[DFT-r2SCAN] Nb-doped InGaZnO4 (R3m, 6.25% of Ga sites, 7.7×10²⁰ cm⁻³), crystal with Ga and Zn in separate layers, periodic array of neutral dopants, at the undoped r2SCAN lattice, site symmetry m (remark: not checked against measurements; another form is close in energy, and other methods may prefer it): average bond length around Nb = 1.984 Å, shortest Nb nearest-neighbor distance = 1.886 Å, maximum nearest-neighbor (NN) distance d_max of Nb = 2.066 Å, off-site displacement of the niobium atom = 0.09 Å, total magnetic moment per dopant = 0.89 Bohr magnetons, ⟨d_NN⟩ of the replaced atom in the pure host = 1.932 Å